compound	case	functional	remark	total IAO charge on the outer water molecules [e]
aqueous [TaCl6]⁻	octahedral, singlet	ωB97M-V/SMD//B3LYP-D4 with 12 explicit outer waters	-	-0.08
aqueous [Cu(NH2OH)(H2O)3]⁺	roughly seesaw, singlet, ligand bound by 1 amine N, protonated at O on N; ligand, in any protonation state: hydroxylamine	ωB97M-V/SMD//B3LYP-D4 with 12 explicit outer waters	-	0.29
aqueous [YF6]³⁻	octahedral, singlet	ωB97M-V/SMD//B3LYP-D4 with 12 explicit outer waters	-	-0.75
aqueous [La(HO2)2(H2O)5]⁺	tricapped trigonal prismatic, singlet, ligand bound by 2 O and 2 OH, protonated at coordinated O ×2; ligand, in any protonation state: peroxide	ωB97M-V/SMD//B3LYP-D4 with 12 explicit outer waters	-	0.24
[VF₂(H₂O)₄]⁰(aq)	quartet state, octahedral geometry	ωB97M-V/SMD//B3LYP-D4 with 12 explicit outer waters	-	0.05
[Ga(C₃H₄N₂)₂(H₂O)₄]3+ in water	octahedral, singlet, ligand bound by 2 ring N, protonated at ring N ×2; ligand, in any protonation state: imidazole	ωB97M-V/SMD//B3LYP-D4 with 12 explicit outer waters	-	0.78
aqueous [SbOCl₂(OH)₃]²⁻ ion	octahedrally coordinated, singlet spin state	ωB97M-V/SMD//B3LYP-D4 with 12 explicit outer waters	-	-0.53
BiF₂(H₂O)₅⁺ (aq)	seven-coordinate pentagonal bipyramid, singlet spin state	ωB97M-V/SMD//B3LYP-D4 with 12 explicit outer waters	-	0.32
[Hf(C₄H₃O₆)(OH)₂(H₂O)]⁻ dissolved in water	octahedral, singlet, ligand bound by 1 alcohol O and 2 carboxyl O, protonated at alcohol O; ligand, in any protonation state: L-tartrate	ωB97M-V/SMD//B3LYP-D4 with 12 explicit outer waters	-	-0.19
[VOCl₂(H₂O)₃]⁰(aq)	octahedral coordination, spin doublet	ωB97M-V/SMD//B3LYP-D4 with 12 explicit outer waters	-	0.30
[Ti(CH₃O₃S)(OH)₃(H₂O)₂]⁰(aq)	octahedral, singlet, ligand bound by 1 sulfuryl O; ligand, in any protonation state: methanesulfonate	ωB97M-V/SMD//B3LYP-D4 with 12 explicit outer waters	-	0.11
[Cu(C₂H₈N₂)(OH)]⁰(aq)	T-shaped, singlet, ligand bound by 2 amine N; ligand, in any protonation state: ethylenediamine	ωB97M-V/SMD//B3LYP-D4 with 12 explicit outer waters	-	-0.17
[Co(C₂H₈N₂)(H₂O)₄]3+ in water	octahedral, singlet, ligand bound by 2 amine N; ligand, in any protonation state: ethylenediamine	ωB97M-V/SMD//B3LYP-D4 with 12 explicit outer waters	-	0.71
Mn(C₂H₃O₂)(H₂O)₄⁺ (aq)	octahedral, sextet, ligand bound by 2 carboxyl O; ligand, in any protonation state: acetate	ωB97M-V/SMD//B3LYP-D4 with 12 explicit outer waters	a structure keeps a stray imaginary mode	0.31
aqueous [Mn(NH2OH)(H2O)5]²⁺	octahedral, sextet, ligand bound by 1 O on N, protonated at amine N; ligand, in any protonation state: hydroxylamine	ωB97M-V/SMD//B3LYP-D4 with 12 explicit outer waters	-	0.41
aqueous [Co(SO4)(OH)(H2O)4]⁻	octahedral, quartet, ligand bound by 1 sulfuryl O; ligand, in any protonation state: sulfate	ωB97M-V/SMD//B3LYP-D4 with 12 explicit outer waters	-	-0.20